Calculated properties

Within PBE, Ti6GaBSb (P-6) ([0001] axis strained uniaxially by -0.5%) is found to have a mean density of states in a window of roughly ±0.2 eV centred on E_F of 0.667 states/eV per atom, a strain energy of 0.271 meV atom⁻¹ and an axial stress under uniaxial loading (tensile positive) of -0.781 GPa.